{"compound": "oxygen vacancy with an added fluorine atom near the interface of orthorhombic Hf₀.₅Zr₀.₅O₂(100) deposited on amorphous Al₂O₃", "system": "0.0 Å into the amorphous Al2O3 from interface 1", "method": "HSE", "remark": "one site in one model; the glass itself may hold the carrier; this method missed its lab check", "thermodynamic transition level (+1/-1) with respect to the valence band maximum of orthorhombic Hf₀.₅Zr₀.₅O₂ [eV]": 5.28}